First-principles data

Formula & Space group & Case & Method & Remark & Result & experiment \\
\hline
m-GaTe & - & start: r²SCAN & G0W0@r²SCAN & - & least direct gap by G0W0 from r2SCAN 1.62 eV; excess of the least direct gap over the band gap by G0W0 from r2SCAN 0.00 eV & band gap 1.66 eV (layered, 300 K) \\
Zn$_4$V$_2$O$_9$ & P2$_1$ & - & HSE & - & calculated least direct gap 4.27 eV; density 4.60 g/cm³; energy above competing phases 17 meV/atom & - \\
Rh$_2$ZrGa(213) slab & I4/mmm & - & r²SCAN & - & surface energy 2.0 J/m2 & - \\
MgMo2O7 & P21/c & interstitial C & r²SCAN & - & binding energy of one added C atom -2.34 eV; volume that one added C atom takes up 10.2 Å³; change of the cell's net moment with one C atom added 0.00 μB & - \\
Ca$_7$Cu$_{16}$CrS$_{16}$ & C2/m & - & r²SCANh & - & volume 17 Å³/atom & - \\
CoNi3Si8 & Pm-3m & dilute Ge solute & r²SCAN & - & heat of solution of Ge 0.48 eV; heat of solution of Ge at saturation 0.48 eV; change of volume by one atom of Ge 3.4 Å³ & - \\
W$_3$Mo(110) slab & Fm$\bar{3}$m & - & RPBE & on (110), O next to W, H to Mo and W & barrier to splitting gaseous H2O in RPBE 0.18 eV; barrier to splitting adsorbed H2O in RPBE 0.53 eV; transition-state energy for splitting H2O in RPBE 0.18 eV; energy of H2O's fragments side by side in RPBE -1.31 eV & - \\
Cs$_2$InCl$_5$(001) slab & Pnma & slab: large & the study of adsorption in HSE06 (starting from r²SCAN+rVV10's structures) & - & adsorption energy of CO by HSE06 -0.07 eV & - \\
NaBaYSe$_3$ & Cmcm & - & HSE & - & volume 28 Å³/atom & - \\
Ag$_2$InBSe$_4$ & I$\bar{4}$ & - & r²SCAN & - & magnetic moment 0.0 μB/atom & - \\
Nb$_4$W$_2$Mo$_3$ & I4/mmm & - & r²SCAN & - & density 11.41 g/cm³; energy above competing phases 1 meV/atom; cohesive energy 6.61 eV/atom; states at Fermi level 0.53 per eV per atom & - \\
scheelite-type GdAsO$_4$ & - & - & r²SCAN & - & calculated band gap 4.7 eV & - \\
KNdO$_2$ & R$\bar{3}$m & - & r²SCAN & 4f moments left out & magnetic moment 0.0 μB/atom & - \\
PtGe$_{64}$(02$\bar{2}$1) slab & R$\bar{3}$m & - & GGA-PBEsol & - & surface energy 0.9 J/m2 & - \\
Ca2AlSnSi2O9F & P1 & - & HSE & - & calculated band gap 5.7 eV & - \\
BeP$_2$(11$\bar{1}$) slab & C2/c & - & HSE06, as a correction to r²SCAN+rVV10 & about 0.5 eV less on a face of like energy & ionisation energy by HSE06 5.39 eV; electron affinity by HSE06 at the most stable face 3.85 eV & - \\
Zr$_4$CuAl & I422 & - & r²SCAN & - & magnetic moment 0.0 μB/atom & - \\
TlCu4S3 & P4/mmm & (001) surface, another cut & r²SCAN & - & surface energy 0.4 J/m2 & - \\
CaAg$_2$Te$_2$ & P$\bar{3}$m1 & - & HSEsol & - & volume 27 Å³/atom & - \\
Hf2MoIn & Fm-3m & - & r²SCAN & - & formation energy -0.2 eV/atom & - \\
ZrMnSi & Pnma & - & r²SCAN & - & density 5.93 g/cm³; energy above competing phases -78 meV/atom; cohesive energy 5.29 eV/atom; states at Fermi level 0.25 per eV per atom & - \\
Sc5Se6 & C2/m & - & r²SCAN & - & bulk modulus 72 GPa & - \\
ScSbS3 & P21/m & - & DD-r²SCANH with spin-orbit coupling & - & excess of the least direct gap over the band gap by DD-r2SCANH 0.36 eV & - \\
GdCd$_2$Sn(001) slab & P4/mmm & - & the study of adsorption in BEEF-vdW (on RPBE's structures) & - & spread of the adsorption energy of H over BEEF-vdW's ensemble 0.08 eV & - \\
Y3AlC3 & Pmma & - & r²SCAN+D4 & - & shear modulus 56 GPa; Young's modulus 138 GPa & - \\
Sc$_2$C(0001) slab & P$\bar{3}$m1 & - & r²SCAN & - & work function 3.8 eV & - \\
ZnSn(BO$_3$)$_2$ & R$\bar{3}$ & - & HSE & - & calculated least direct gap 5.53 eV & - \\
calcite LuBO$_3$ & - & - & r²SCAN+rVV10 & - & magnetic moment 0.0 μB/atom & - \\
V$_2$Co$_{21}$B$_6$ & Fm$\bar{3}$m & - & r²SCAN & - & energy of the cheapest swap of two unlike atoms 0.61 eV & - \\
DyNiGe & Pnma & - & r²SCAN & - & shear modulus 64 GPa; Young's modulus 161 GPa & - \\
Cs2PbTe3 & Pnma & - & r²SCAN+rVV10 & - & volume 43 Å³/atom & - \\
Co2VAl & Fm-3m & - & r²SCAN & - & energy of the cheapest swap of two unlike atoms 1.02 eV & - \\